First-principles data

Rb₂Ag(BF₄)F₂ in P1 by r²SCAN + spin-orbit coupling => magnitude of the valence-band spin splitting 3 meV, spin splitting ΔCB 0.00 meV
K₃Ac₂BiO₆ in C2/m by r²SCAN + spin-orbit coupling => magnitude of the valence-band spin splitting 0.00 meV, α (VB spin splitting) 0.00 eV Å, spin splitting ΔCB 0.00 meV, conduction-band spin-splitting coefficient α 0.00 eV Å
BeAs₂ in P2₁/c by r²SCAN + spin-orbit coupling => magnitude of the valence-band spin splitting 0.00 meV, α (VB spin splitting) 0.00 eV Å, spin splitting ΔCB 0.00 meV, conduction-band spin-splitting coefficient α 0.00 eV Å
Y₃O₄Br in Cmcm by r²SCAN + spin-orbit coupling => magnitude of the valence-band spin splitting 0.00 meV, α (VB spin splitting) 0.00 eV Å, spin splitting ΔCB 0.00 meV, conduction-band spin-splitting coefficient α 0.00 eV Å
Rb₃LaCl₆ in R3̄ by r²SCAN + spin-orbit coupling => magnitude of the valence-band spin splitting 0.00 meV, α (VB spin splitting) 0.00 eV Å, spin splitting ΔCB 0.00 meV, conduction-band spin-splitting coefficient α 0.00 eV Å
Cs₂KLuAs₂ in Ibam by r²SCAN + spin-orbit coupling => magnitude of the valence-band spin splitting 0.00 meV, α (VB spin splitting) 0.00 eV Å, spin splitting ΔCB 0.00 meV, conduction-band spin-splitting coefficient α 0.00 eV Å
CsLiB2Br8 in R-3 by r²SCAN + spin-orbit coupling => magnitude of the valence-band spin splitting 0.00 meV, α (VB spin splitting) 0.00 eV Å, spin splitting ΔCB 0.00 meV, conduction-band spin-splitting coefficient α 0.00 eV Å
C₃H₁₀N₉NaO₅ in Pc by r²SCAN + spin-orbit coupling => magnitude of the valence-band spin splitting 0.00 meV, spin splitting ΔCB 0.00 meV
Ca₃Ce₂ThN₆ in C2/m by r²SCAN + spin-orbit coupling => magnitude of the valence-band spin splitting 0.00 meV, α (VB spin splitting) 0.00 eV Å, spin splitting ΔCB 0.00 meV, conduction-band spin-splitting coefficient α 0.00 eV Å
Cs₂PtTe₂ in Immm by r²SCAN + spin-orbit coupling => magnitude of the valence-band spin splitting 0.00 meV, α (VB spin splitting) 0.00 eV Å, spin splitting ΔCB 0.00 meV, conduction-band spin-splitting coefficient α 0.00 eV Å
Pb(AsF₆)₂ in P4̄m2 by r²SCAN + spin-orbit coupling => magnitude of the valence-band spin splitting 0.00 meV, spin splitting ΔCB 24 meV, conduction-band spin-splitting coefficient α 0.25 eV Å
ScNbNi₂Sn₂ in Pmn2₁ by r²SCAN + spin-orbit coupling => magnitude of the valence-band spin splitting 0.00 meV, α (VB spin splitting) 0.12 eV Å, spin splitting ΔCB 6 meV, conduction-band spin-splitting coefficient α 0.21 eV Å
Cs₂SrBr₂Cl₂ in I4/mmm by r²SCAN + spin-orbit coupling => magnitude of the valence-band spin splitting 0.00 meV, α (VB spin splitting) 0.00 eV Å, spin splitting ΔCB 0.00 meV, conduction-band spin-splitting coefficient α 0.00 eV Å
K3GaSe3 in P21/c by r²SCAN + spin-orbit coupling => magnitude of the valence-band spin splitting 0.00 meV, α (VB spin splitting) 0.00 eV Å, spin splitting ΔCB 0.00 meV, conduction-band spin-splitting coefficient α 0.00 eV Å
palmierite-type Ba3Nb2O8 in R-3m by r²SCAN + spin-orbit coupling => magnitude of the valence-band spin splitting 0.00 meV, α (VB spin splitting) 0.00 eV Å, spin splitting ΔCB 0.00 meV, conduction-band spin-splitting coefficient α 0.00 eV Å
NaGeNbO5 in P21/c by r²SCAN + spin-orbit coupling => magnitude of the valence-band spin splitting 0.00 meV, α (VB spin splitting) 0.00 eV Å, spin splitting ΔCB 0.00 meV, conduction-band spin-splitting coefficient α 0.00 eV Å
RbLiMo₃O₁₀ in Pnma by r²SCAN + spin-orbit coupling => magnitude of the valence-band spin splitting 0.00 meV, α (VB spin splitting) 0.00 eV Å, spin splitting ΔCB 0.00 meV, conduction-band spin-splitting coefficient α 0.00 eV Å
CsKAl₂Cl₈ in R3̄ by r²SCAN + spin-orbit coupling => magnitude of the valence-band spin splitting 0.00 meV, α (VB spin splitting) 0.00 eV Å, spin splitting ΔCB 0.00 meV, conduction-band spin-splitting coefficient α 0.00 eV Å
Sr₂ScAlO₅ in Ima2 by r²SCAN + spin-orbit coupling => magnitude of the valence-band spin splitting 0.00 meV, spin splitting ΔCB 0.00 meV
InIrSe₃ in R3̄ by r²SCAN + spin-orbit coupling => magnitude of the valence-band spin splitting 0.00 meV, α (VB spin splitting) 0.00 eV Å, spin splitting ΔCB 0.00 meV, conduction-band spin-splitting coefficient α 0.00 eV Å
Cs5TaO4Cl2 in Amm2 by r²SCAN + spin-orbit coupling => magnitude of the valence-band spin splitting 1 meV, spin splitting ΔCB 0.00 meV
Cs₂Sn₂SeS₂ in C2/m by r²SCAN + spin-orbit coupling => magnitude of the valence-band spin splitting 0.00 meV, α (VB spin splitting) 0.00 eV Å, spin splitting ΔCB 0.00 meV, conduction-band spin-splitting coefficient α 0.00 eV Å
Ag₂BAsS₄ in Pmn2₁ by r²SCAN + spin-orbit coupling => magnitude of the valence-band spin splitting 6 meV, spin splitting ΔCB 5 meV
CsGeI3 in R3m by r²SCAN + spin-orbit coupling => magnitude of the valence-band spin splitting 0.00 meV, α (VB spin splitting) 0.08 eV Å, spin splitting ΔCB 46 meV, conduction-band spin-splitting coefficient α 0.88 eV Å
C₅H₁₁Cl₂O₃V in P1̄ by r²SCAN + spin-orbit coupling => magnitude of the valence-band spin splitting 0.00 meV, α (VB spin splitting) 0.00 eV Å, spin splitting ΔCB 0.00 meV, conduction-band spin-splitting coefficient α 0.00 eV Å
C₁₂H₂₁NO₄ in P1 by r²SCAN + spin-orbit coupling => magnitude of the valence-band spin splitting 0.00 meV, spin splitting ΔCB 0.00 meV
Na3TlRh2O6 in C2/m by r²SCAN + spin-orbit coupling => magnitude of the valence-band spin splitting 0.00 meV, α (VB spin splitting) 0.00 eV Å, spin splitting ΔCB 0.00 meV, conduction-band spin-splitting coefficient α 0.00 eV Å
Ba₃Lu₄O₉ in R3 by r²SCAN + spin-orbit coupling => magnitude of the valence-band spin splitting 1 meV, α (VB spin splitting) 0.06 eV Å, spin splitting ΔCB 0.00 meV
BaMg2V2O8 in I41/acd by r²SCAN + spin-orbit coupling => magnitude of the valence-band spin splitting 0.00 meV, α (VB spin splitting) 0.00 eV Å, spin splitting ΔCB 0.00 meV, conduction-band spin-splitting coefficient α 0.00 eV Å
PbTiTeO₆ in P3̄1c by r²SCAN + spin-orbit coupling => magnitude of the valence-band spin splitting 0.00 meV, α (VB spin splitting) 0.00 eV Å, spin splitting ΔCB 0.00 meV, conduction-band spin-splitting coefficient α 0.00 eV Å
PI₃ in P6₃ by r²SCAN + spin-orbit coupling => magnitude of the valence-band spin splitting 130 meV, spin splitting ΔCB 34 meV
FrK₂Ag₃Sb₂ in R3̄m by r²SCAN + spin-orbit coupling => magnitude of the valence-band spin splitting 0.00 meV, α (VB spin splitting) 0.00 eV Å, spin splitting ΔCB 0.00 meV, conduction-band spin-splitting coefficient α 0.00 eV Å